Computed values

monoclinic CuP4 (P21/c), (010)-oriented surface, thickness t = 4.8 Å by r2SCAN+D3(BJ)-ATM -> theoretical bandgap 0.00 eV
ZrCoSi (P4/nmm), (100) surface, 5.6 Å film by r2SCAN+rVV10 -> surface energy 2.73 J m⁻²
D024 Pd3Ti, indium-for-palladium substitution (site 2 of 2), 1/36 substitution by BEEF-vdW -> density of states within about 0.4 eV of the Fermi energy 0.780 states/eV per atom
hexagonal BaInRh2 (P63/mmc), (10-10)-oriented surface, thickness t = 12.0 Å by BEEF-vdW (remark: doubtful: it includes the strain energy of another functional's geometry) -> surface energy 1.12 J m⁻²
monoclinic GeS5Sc6 (C2/m), (010)-oriented surface, thickness t = 16.5 Å by r2SCAN meta-GGA -> WF 2.87 eV
orthorhombic Ni3SbSn2 (Cmcm), (100)-oriented surface, thickness t = 5.9 Å by r2SCAN meta-GGA -> WF 4.49 eV
monoclinic Cu2S5Sr2U (C2/m), (010)-oriented surface, thickness t = 7.8 Å by HSEsol -> magnetic moment 0.20 Bohr magnetons per atom
Sc4Ag2ZnGa (R-3m), (11-20) surface, 7.1 Å film by DFT-LDA (remark: doubtful: it includes the strain energy of another functional's geometry) -> surface energy 1.45 J m⁻²
tetragonal CoGe4Ir (P4/mmm), indium-for-iridium substitution, 1/4 substitution by r2SCAN meta-GGA -> substitutional energy 2.08 eV
Eu2Hf2O7 (Fd-3m), F substituting for O (next to 4 Eu), 1 in 28 by r2SCAN meta-GGA -> density of states within about 0.4 eV of the Fermi energy 0.257 states/eV per atom, spin polarisation near the Fermi level 99.99 %, total magnetic moment per cell 49 Bohr magnetons, largest local spin magnetic moment μ_spin 6.154 Bohr magnetons
tetragonal GeVZr (I4/mmm) by mBEEF -> density of states within about 0.2 eV of the Fermi energy 0.527 states/eV per atom
NaBTiO4 (I-4) by PBEsol+DMFT -> max. long-lived d moment (PM state) 0.000 Bohr magnetons, maximum instantaneous local moment of a d shell 1.217 Bohr magnetons